Computed values

According to PBEsol, the Nb_Ta^0 defect in Ta2NbC3 (P-3m1) (supercell size: 24 atoms, reference: pure elements) has a ΔE_f of 0.05 eV.